{"formula": "monoclinic Nb₂O₇Sn₂(001) slab", "sg": "C2/m", "case": "terminated by a half layer of Sn over O", "xc": "r2SCAN meta-GGA", "mean in-plane tensile surface stress [N/m]": -0.3}
{"formula": "orthorhombic AsCs₃S₄", "sg": "Pnma", "case": "Cs self-interstitial, in the growth regime where the defect forms most readily", "xc": "r²SCAN+rVV10 with HSE06 band edges", "remark": "further charges may be stable", "E_form (E_F at midgap) [eV]": 0.73}